{"formula": "diamond cubic silicon", "sg": "Fd-3m", "case": "Te–Te complex (Te_Si–Te_Si), charge +1, spin 1/2, about C3v symmetry, nucleus: Si with 4 Si at 2.35 to 2.36 Å, 4.49 Å from the atom with the most spin, mean of 3 alike", "xc": "DD-PBE0 on HSE06 geometries", "remark": "probably depends on the cell's size; the isotropic part lacks core polarization", "Si-29 contact hyperfine constant [MHz]": -19.0, "anisotropic ²⁹Si hyperfine constant b (A∥ = a + 2b) [MHz]": -0.21}
{"formula": "4H-silicon carbide", "sg": "P6₃mc", "case": "Cl–Al complex (Cl_C–Al_Si), 4H polytype, charge +1, spin 1/2, on the hexagonal site of C and the hexagonal site of Si, about Cs symmetry, nucleus: Si with 4 C at 1.88 to 1.90 Å and 1 Si at 2.62 Å, 2.62 Å from the atom with the most spin, mean of 2 alike", "xc": "r²SCAN on HSE06 geometries", "remark": "the isotropic part lacks core polarization", "Si-29 contact hyperfine constant [MHz]": -22.9, "anisotropic ²⁹Si hyperfine constant b (A∥ = a + 2b) [MHz]": -0.96}
{"formula": "zinc blende SiGe", "sg": "F-43m", "case": "substitutional Ag impurity at the Si site, an ordered alloy, charge 0, spin 1/2, about Cs symmetry, nucleus: Si with 4 Ge at 2.40 to 2.42 Å, 2.4 Å from the atom with the most spin, mean of 2 alike", "xc": "HSE06", "remark": "not the lowest state that a search found; not HSE06's ground state; may be spin-contaminated; sensitive to the k-mesh; rough, as it's sensitive to the k-mesh; the isotropic part lacks core polarization", "Si-29 contact hyperfine constant [MHz]": 15.5, "anisotropic ²⁹Si hyperfine constant b (A∥ = a + 2b) [MHz]": 2.36}